Computed values

When the ligand exchange reaction [Pd(C2H3N3)(H2O)3]²⁺ + C2H3N3 → [Pd(C2H3N3)2(H2O)2]²⁺ + H2O in water (ligand, in any protonation state: 1,2,4-triazole) is calculated with ωB97M-V/C-PCM//B3LYP-D4 with no outer waters (remark: the same calculation in ωB97M-V/SMD missed its lab check), the log10 of the complex formation constant at 25 °C is 10.4. When the anation of aqueous [Fe(H2O)6]²⁺ by I⁻ yielding [FeI(H2O)5]⁺ + H2O is calculated with LC-ωPBE-D3(BJ)/SMD//B3LYP-D4 with no outer waters (remark: the same calculation in ωB97M-V/SMD missed its lab check; the method's mean absolute error on like measurements is 10.4 log units), the log10 of the complex formation constant at 25 °C is 3.7. When the anation of aqueous [CeF2(H2O)6]²⁺ by F⁻ yielding [CeF3(H2O)5]⁺ + H2O is calculated with r2SCAN-D4/SMD//B3LYP-D4 with 12 explicit outer waters (remark: the same calculation in ωB97M-V/SMD missed its lab check; the method's mean absolute error on like measurements is 2.9 log units), the log10 of the complex formation constant at 25 °C is 5.7. When the aqueous equilibrium [Ce(C2H5NO2)(OH)(H2O)5]³⁺ + C2H4NO2⁻ ⇌ [Ce(C2H5NO2)2(OH)2(H2O)4]²⁺ (ligand, in any protonation state: glycinate) is calculated with PBE0-D3(BJ)/SMD//B3LYP-D4 with no outer waters (remark: the same calculation in ωB97M-V/SMD missed its lab check; the method's mean absolute error on like measurements is 10.0 log units), the log10 of the complex formation constant at 25 °C is 14.7. We ran ωB97M-V/SMD//B3LYP-D4 with 12 explicit outer waters on the addition of one C3H2O4²⁻ to aqueous [Al(C3H2O4)2(H2O)2]⁻, giving [Al(C3H2O4)3]³⁻ with release of 2 H2O (ligand, in any protonation state: malonate) (remark: this method missed its lab check; the method's mean absolute error on like measurements is 2.5 log units) and found that its log10 of the complex formation constant at 25 °C is -1.8 and its standard Gibbs free energy of reaction at 25 °C is 10.1 kJ/mol. When the binding of CH2N5⁻ to [Pb(CH2N5)(H2O)4]⁺ in water to form [Pb(CH2N5)2(H2O)3] and H2O (ligand, in any protonation state: 5-aminotetrazolate) is calculated with PBE0-D3(BJ)/SMD//B3LYP-D4 with 12 explicit outer waters (remark: the same calculation in ωB97M-V/SMD missed its lab check; the method's mean absolute error on like measurements is 3.3 log units), the log10 of the complex formation constant at 25 °C is -0.4. We ran LC-ωPBE-D3(BJ)/SMD//B3LYP-D4 with no outer waters on the aqueous complexation reaction [Ce(C2H4O2)(OH)(H2O)7]³⁺ + C2H3O2⁻ = [Ce(C2H3O2)2(H2O)6]²⁺ + 2 H2O (ligand, in any protonation state: acetate) (remark: the same calculation in ωB97M-V/SMD missed its lab check; the method's mean absolute error on like measurements is 10.4 log units) and found that its log10 of the complex formation constant at 25 °C is 12.9. We ran LC-ωPBE-D3(BJ)/SMD//B3LYP-D4 with no outer waters on the aqueous equilibrium [Fe(C3H2O4)(H2O)4] + C3H2O4²⁻ ⇌ [Fe(C3H2O4)2(H2O)2]²⁻ + 2 H2O (ligand, in any protonation state: malonate) (remark: the same calculation in ωB97M-V/SMD missed its lab check; the method's mean absolute error on like measurements is 10.4 log units) and found that its log10 of the complex formation constant at 25 °C is 10.4. We ran ωB97M-V/SMD//B3LYP-D4 with no outer waters on [Ce(H2O)8]³⁺(aq) + C7H4O3²⁻(aq) ⇌ [Ce(C7H4O3)(H2O)6]⁺(aq) + 2 H2O (ligand, in any protonation state: salicylate) (remark: this method missed its lab check; the method's mean absolute error on like measurements is 9.3 log units) and found that its log10 of the complex formation constant at 25 °C is 19.3 and its standard Gibbs free energy of reaction at 25 °C is -110.4 kJ/mol. When the ligand exchange reaction [Hg(H2O)6]²⁺ + C6H5N3 → [Hg(C6H5N3)(H2O)5]²⁺ + H2O in water (ligand, in any protonation state: benzotriazole) is calculated with r2SCAN-D4/SMD//B3LYP-D4 with 12 explicit outer waters (remark: the same calculation in ωB97M-V/SMD missed its lab check; the method's mean absolute error on like measurements is 2.9 log units), the log10 of the complex formation constant at 25 °C is 3.9. We ran DLPNO-CCSD(T)/CBS//B3LYP-D4 plus ωB97M-V/SMD solvation with no outer waters on the binding of CH2N5⁻ to [Pd(CH3N5)(OH)(H2O)2]⁺ in water to form [Pd(CH2N5)(CH3N5)(OH)(H2O)] and H2O (ligand, in any protonation state: 5-aminotetrazolate) (remark: the same calculation in ωB97M-V/SMD missed its lab check; the method's mean absolute error on like measurements is 9.5 log units) and found that its log10 of the complex formation constant at 25 °C is 12.2. When the aqueous equilibrium [Ag(C2H7NO)(H2O)]⁺ + C2H7NO ⇌ [Ag(C2H7NO)2]⁺ + H2O (ligand, in any protonation state: ethanolamine) is calculated with r2SCAN-D4/SMD//B3LYP-D4 with 12 explicit outer waters (remark: the same calculation in ωB97M-V/SMD missed its lab check; the method's mean absolute error on like measurements is 2.9 log units), the log10 of the complex formation constant at 25 °C is 3.0. We ran ωB97M-V/SMD//B3LYP-D4 with no outer waters on the aqueous equilibrium [La(H2PO4)(H2O)8]²⁺ + H2PO4⁻ ⇌ [La(H2PO4)2(H2O)7]⁺ + H2O (ligand, in any protonation state: phosphate) (remark: this method missed its lab check; the method's mean absolute error on like measurements is 9.3 log units) and found that its log10 of the complex formation constant at 25 °C is 5.5 and its standard Gibbs free energy of reaction at 25 °C is -31.4 kJ/mol. We ran r2SCAN-D4/SMD//B3LYP-D4 with 12 explicit outer waters on the ligand exchange reaction [Pt(C2H3N3)(H2O)3]²⁺ + C2H3N3 → [Pt(C2H3N3)2(H2O)2]²⁺ + H2O in water (ligand, in any protonation state: 1,2,4-triazole) (remark: the same calculation in ωB97M-V/SMD missed its lab check; the method's mean absolute error on like measurements is 2.9 log units; a structure keeps a stray imaginary mode) and found that its log10 of the complex formation constant at 25 °C is 10.4. When the aqueous complexation reaction [Mn(H2O)6]³⁺ + C5H7O2⁻ = [Mn(C5H7O2)(H2O)4]²⁺ + 2 H2O (ligand, in any protonation state: acetylacetonate) is calculated with PBE0-D3(BJ)/SMD//B3LYP-D4 with 12 explicit outer waters (remark: the same calculation in ωB97M-V/SMD missed its lab check; the method's mean absolute error on like measurements is 3.3 log units), the log10 of the complex formation constant at 25 °C is 18.3.